{"compound": "isolated slab with 6 metal-atom layers built from bulk P21/c Hf₀.₅Zr₀.₅O₂ in the (111) orientation", "system": "Hf and Zr in alternate planes, bare, doped with 2 La for Hf and 1 O vacancy per 49 Å² cell, dopants in the second cation layer", "method": "one-shot HSE06 on r²SCAN+rVV10 orbitals and geometries", "remark": "the same calculation in r2SCAN+rVV10 missed its lab check", "energy of segregation from the slab's innermost layers (negative when energetically favourable) [eV per La]": -0.753}